First-principles data

[DFT-r2SCAN] yttrium tantalum oxide (Y3TaO7) in C2221, No. 20: ε_misfit on Si(001) (best simple lattice match) = 3.6 %